| Compound | Functional | Remark | Result |
|---|---|---|---|
| GaAs/Al₀.₁₂₅Ga₀.₈₇₅As₀.₈₁₂₅P₀.₁₈₇₅ interface grown on GaAs(001) | HSE06 with spin–orbit coupling | - | CBO (Al₀.₁₂₅Ga₀.₈₇₅As₀.₈₁₂₅P₀.₁₈₇₅ − GaAs) 0.161 eV; VBO (GaAs − Al₀.₁₂₅Ga₀.₈₇₅As₀.₈₁₂₅P₀.₁₈₇₅) 0.131 eV; calculated energy gap of GaAs 1.30 eV; calculated energy gap of Al₀.₁₂₅Ga₀.₈₇₅As₀.₈₁₂₅P₀.₁₈₇₅ 1.60 eV |
| Hg0.4375Zn0.5625Se0.9375Te0.0625/MgS0.25Se0.75 on CdS0.9375Se0.0625(001) | HSE06 with spin–orbit coupling | - | CBO (MgS₀.₂₅Se₀.₇₅ − Hg₀.₄₃₇₅Zn₀.₅₆₂₅Se₀.₉₃₇₅Te₀.₀₆₂₅) 1.49 eV; VBO (Hg₀.₄₃₇₅Zn₀.₅₆₂₅Se₀.₉₃₇₅Te₀.₀₆₂₅ − MgS₀.₂₅Se₀.₇₅) 1.24 eV; calculated energy gap of Hg₀.₄₃₇₅Zn₀.₅₆₂₅Se₀.₉₃₇₅Te₀.₀₆₂₅ 0.897 eV; calculated energy gap of MgS₀.₂₅Se₀.₇₅ 3.63 eV |
| AlPSb (18.75% Sb)/GaAs interface grown on GaAs(110) | HSE06 with spin–orbit coupling | - | CBO (GaAs − AlP₀.₈₁₂₅Sb₀.₁₈₇₅) 0.149 eV; VBO (AlP₀.₈₁₂₅Sb₀.₁₈₇₅ − GaAs) -0.439 eV; calculated energy gap of AlP₀.₈₁₂₅Sb₀.₁₈₇₅ 1.59 eV; calculated energy gap of GaAs 1.30 eV |
| In0.8125Al0.1875Sb/In0.625Al0.375Sb on In0.625Al0.375Sb(110) | HSE06 with spin–orbit coupling | - | CBO (In₀.₆₂₅Al₀.₃₇₅Sb − In₀.₈₁₂₅Al₀.₁₈₇₅Sb) 0.155 eV; VBO (In₀.₈₁₂₅Al₀.₁₈₇₅Sb − In₀.₆₂₅Al₀.₃₇₅Sb) 0.136 eV; calculated energy gap of In₀.₈₁₂₅Al₀.₁₈₇₅Sb 0.463 eV; calculated energy gap of In₀.₆₂₅Al₀.₃₇₅Sb 0.753 eV |
| β-AlIn0.25Ga0.75O3/β-Al0.5Ga1.5O3 on β-Ga2O3(001) | a dielectric-dependent hybrid with spin–orbit coupling | - | CBO (β-Al₀.₅Ga₁.₅O₃ − β-AlIn₀.₂₅Ga₀.₇₅O₃) -0.166 eV; calculated energy gap of β-AlIn₀.₂₅Ga₀.₇₅O₃ 5.71 eV; calculated energy gap of β-Al₀.₅Ga₁.₅O₃ 5.39 eV |
| K₀.₅Ag₀.₅TaO₃/CaTiO₃ interface grown on SrTiO₃(001) | a dielectric-dependent hybrid with spin–orbit coupling | this method failed a lab check: barrier for electrons | CBO (CaTiO₃ − K₀.₅Ag₀.₅TaO₃) 0.0593 eV |
| ZnS/ZnSSe (50% Se) interface grown on ZnS(001) | HSE06 with spin–orbit coupling | - | CBO (ZnS₀.₅Se₀.₅ − ZnS) -0.106 eV; VBO (ZnS − ZnS₀.₅Se₀.₅) -0.518 eV; calculated energy gap of ZnS 3.39 eV; calculated energy gap of ZnS₀.₅Se₀.₅ 2.76 eV |
| β-(Al0.625Ga0.375)2O3/β-AlGaO3 interface grown on β-(Al0.625Ga0.375)2O3(010) | a dielectric-dependent hybrid with spin–orbit coupling | - | CBO (β-AlGaO3 − β-(Al0.625Ga0.375)2O3) -0.213 eV; calculated energy gap of β-(Al0.625Ga0.375)2O3 6.74 eV; calculated energy gap of β-AlGaO₃ 6.45 eV |
| AlGaN (18.75% Al)/In₀.₁₂₅Al₀.₁₂₅Ga₀.₇₅N interface grown on Al₀.₁₈₇₅Ga₀.₈₁₂₅N(101̄0) | HSE06 with spin–orbit coupling | - | CBO (In₀.₁₂₅Al₀.₁₂₅Ga₀.₇₅N − Al₀.₁₈₇₅Ga₀.₈₁₂₅N) -0.408 eV; calculated energy gap of Al₀.₁₈₇₅Ga₀.₈₁₂₅N 3.62 eV; calculated energy gap of In₀.₁₂₅Al₀.₁₂₅Ga₀.₇₅N 3.01 eV |
| In₀.₅Al₀.₄₃₇₅Ga₀.₀₆₂₅As/In₀.₅Al₀.₄₃₇₅Ga₀.₀₆₂₅As₀.₈₇₅Sb₀.₁₂₅ interface grown on InP(001) | HSE06 with spin–orbit coupling | - | CBO (In₀.₅Al₀.₄₃₇₅Ga₀.₀₆₂₅As₀.₈₇₅Sb₀.₁₂₅ − In₀.₅Al₀.₄₃₇₅Ga₀.₀₆₂₅As) -0.0141 eV; VBO (In₀.₅Al₀.₄₃₇₅Ga₀.₀₆₂₅As − In₀.₅Al₀.₄₃₇₅Ga₀.₀₆₂₅As₀.₈₇₅Sb₀.₁₂₅) -0.214 eV; calculated energy gap of In₀.₅Al₀.₄₃₇₅Ga₀.₀₆₂₅As 1.30 eV; calculated energy gap of In₀.₅Al₀.₄₃₇₅Ga₀.₀₆₂₅As₀.₈₇₅Sb₀.₁₂₅ 1.07 eV |
| GaAs/GaP interface grown on GaAs₀.₆₂₅P₀.₃₇₅(001) | HSE06 with spin–orbit coupling | - | CBO (GaP − GaAs) -0.000504 eV; VBO (GaAs − GaP) 0.447 eV; calculated energy gap of GaAs 1.39 eV; calculated energy gap of GaP 1.83 eV |
| In₀.₅₆₂₅Al₀.₄₃₇₅As₀.₆₂₅P₀.₃₇₅/AlAsSb (62.5% Sb) interface grown on In₀.₄₃₇₅Al₀.₅₆₂₅As(110) | HSE06 with spin–orbit coupling | - | CBO (AlAs₀.₃₇₅Sb₀.₆₂₅ − In₀.₅₆₂₅Al₀.₄₃₇₅As₀.₆₂₅P₀.₃₇₅) 0.119 eV; VBO (In₀.₅₆₂₅Al₀.₄₃₇₅As₀.₆₂₅P₀.₃₇₅ − AlAs₀.₃₇₅Sb₀.₆₂₅) -0.564 eV; calculated energy gap of In₀.₅₆₂₅Al₀.₄₃₇₅As₀.₆₂₅P₀.₃₇₅ 1.62 eV; calculated energy gap of AlAs₀.₃₇₅Sb₀.₆₂₅ 1.17 eV |